Calculated properties

DFT (r2SCAN) run on CoFeSi2 (P21) finished: D_calc = 6.63 g/cm^3, energy above the convex hull of competing phases = -12 meV per atom, cohesive energy = 5.08 eV atom⁻¹, density of states at the Fermi level = 0.14 per eV per atom
DFT (r2SCAN) run on Ga4CrVHf (I-4m2) finished: D_calc = 8.61 g/cm^3, energy above the convex hull of competing phases = 42 meV per atom, cohesive energy = 4.02 eV atom⁻¹, density of states at the Fermi level = 0.68 per eV per atom
DFT (r2SCAN) run on Pd2CaBa2 (P4/mbm) finished: D_calc = 5.55 g/cm^3, cohesive energy = 3.36 eV atom⁻¹, density of states at the Fermi level = 0.25 per eV per atom
DFT (r2SCAN) run on AcGaO3 (R-3c) finished: D_calc = 9.30 g/cm^3, energy above the convex hull of competing phases = -46 meV per atom, cohesive energy = 5.94 eV atom⁻¹